DFT results

Ca₂Pd₄Ga₅ (space group Fmmm, orthorhombic)
functional: r2SCAN
elastic tensor component C11: 143 GPa
elastic tensor component C12: 60.8 GPa
elastic tensor component C13: 76.5 GPa
elastic tensor component C22: 116 GPa
elastic tensor component C23: 74.0 GPa
elastic tensor component C33: 175 GPa